| compound | method | segregation energy ΔE_seg [eV] |
|---|---|---|
| 200 nm grain size Cu–0.072% Mg with Σ5(310) CSL boundaries | PBE | -0.837 |
| Cu(0.2% Ta) alloy with 200 nm grains separated by Σ5(100) twist boundaries | PBE | -0.638 |